Ga2BAs2Sb (I-4m2) by optB88-vdW (remark: doubtful) → mean density of states in a window of roughly ±0.2 eV centred on E_F 0.036 states/eV per atom
WSiN2 (No. 156), on the lattice of WAlN2 by DFT (PBEsol) → mean density of states in a window of roughly ±0.2 eV centred on E_F 0.102 states/eV per atom
L12 lanthanum tristannide, on the lattice of LaPb3 by DFT (PBE) → mean density of states in a window of roughly ±0.2 eV centred on E_F 0.678 states/eV per atom
AuCu3-type LaPd3 by DFT (LDA) → mean density of states in a window of roughly ±0.2 eV centred on E_F 0.237 states/eV per atom
Hf2TaNbC4 (No. 123) by DFT (PBE) → mean density of states in a window of roughly ±0.2 eV centred on E_F 0.286 states/eV per atom
L10 PdCd by DFT (r2SCAN) → mean density of states in a window of roughly ±0.2 eV centred on E_F 0.248 states/eV per atom, ⟨v_F⟩ 10.65 10⁵ m/s
AgInSn (No. 160) by DFT (PBE) → mean density of states in a window of roughly ±0.2 eV centred on E_F 0.440 states/eV per atom, ⟨v_F⟩ 10.30 10⁵ m/s
rock salt lanthanum monophosphide (No. 225) by DFT (PBEsol) → mean density of states in a window of roughly ±0.2 eV centred on E_F 0.113 states/eV per atom
CsCl-type RuSi (Pm-3m) by DFT (r2SCAN) → mean density of states in a window of roughly ±0.2 eV centred on E_F 0.108 states/eV per atom, Drude plasma energy ħω_p averaged over directions 5.730 eV, direction-averaged ρλ 18.02 10⁻¹⁶ Ω m²
LuAl2 (No. 227), on the lattice of LaAl2 by DFT (PBEsol) → mean density of states in a window of roughly ±0.2 eV centred on E_F 0.611 states/eV per atom, Drude plasma energy ħω_p averaged over directions 4.343 eV, direction-averaged ρλ 13.82 10⁻¹⁶ Ω m²
TaCo2Al (No. 123) by DFT (PBEsol) → mean density of states in a window of roughly ±0.2 eV centred on E_F 0.693 states/eV per atom, ⟨v_F⟩ 3.819 10⁵ m/s, Voigt–Reuss–Hill shear modulus 100.8 GPa, Young's modulus E in the Hill approximation 261.9 GPa, elastic stiffness c11 338.3 GPa, elastic stiffness c12 153.2 GPa
MoVC2 (P-3m1) by LDA+SOC → mean density of states in a window of roughly ±0.2 eV centred on E_F 0.716 states/eV per atom, ⟨v_F⟩ 3.126 10⁵ m/s
ReC2 (P63/mmc), on the lattice of ReB2 by DFT (r2SCAN) → mean density of states in a window of roughly ±0.2 eV centred on E_F 0.574 states/eV per atom
blue gold (AuIn2), +1.6% biaxial strain in the (001) plane by DFT (LDA) → mean density of states in a window of roughly ±0.2 eV centred on E_F 0.344 states/eV per atom, ⟨v_F⟩ 11.46 10⁵ m/s
epsilon-trinickel nitride by DFT (PBE) → mean density of states in a window of roughly ±0.2 eV centred on E_F 0.598 states/eV per atom
titanium monosilicide (No. 225) by DFT (PBE) → mean density of states in a window of roughly ±0.2 eV centred on E_F 0.301 states/eV per atom, ⟨v_F⟩ 3.412 10⁵ m/s, Drude plasma energy ħω_p averaged over directions 2.287 eV, direction-averaged ρλ 36.22 10⁻¹⁶ Ω m²